Calculated properties

| formula | system | functional | remark | result |
|---|---|---|---|---|
| amorphous In-Ga oxide (In:Ga = 1:5) | In atom (neighbours O at 2.07, 2.12, 2.16, 2.26, 2.29 and 2.52 Å; nearest metal Ga at 2.90 Å; 4.47 Å from the defect) at an O vacancy (charge +1; the missing O was bonded to 3 Ga; nearest metals Ga at 1.6 Å, Ga at 1.8 Å, Ga at 2.1 Å, Ga at 3.2 Å and Ga at 3.9 Å) | HSE06 on r2SCAN geometries | not checked against measurements; a learned potential made the glass; this method's Ga and In couplings were 30 to 70% too small in two measured radicals; the isotropic part lacks core polarization; this form is never the stable one in HSE06 | A_iso(¹¹⁵In) 35.1 MHz; principal value of A(¹¹⁵In) with the smallest magnitude 33.1 MHz; second-strongest principal hyperfine coupling to the indium-115 nucleus 33.7 MHz; largest-magnitude principal value of the ¹¹⁵In hyperfine tensor 38.6 MHz |
| aluminum at the coincidence-lattice interface between the (001) faces of Mo and TiN | one solute atom per 0.79 nm², matched at 8:9 surface cells, rotated by 45°, TiN strained by -0.7% and -0.7% | RPBE | the same calculation in r2SCAN missed its lab check; an idealized interface, with no sites tried inside the TiN | change in ideal work of separation per segregant atom, Rice-Wang thermodynamic model, segregant on the TiN fracture surface (negative if embrittling) 2.59 eV |